Calculated properties

At the HSE06 on r2SCAN geometries level, an O atom (bonded to 2 Ga and 1 Zn; 3.87 Å from the defect) at an O vacancy (charge 0; the missing O was bonded to 1 In, 1 Ga and 1 Zn; nearest metals Zn at 2.2 Å, In at 2.2 Å, Ga at 2.6 Å, Zn at 3.2 Å and Zn at 3.3 Å) in low-density non-crystalline InGaZnO₄ (mass density 5.53 g/cm³) (remark: such values missed their lab check; a learned potential made the glass; it may ionize in a larger cell) shows a ¹⁷O NMR quadrupolar coupling parameter C_Q of 5.43 MHz.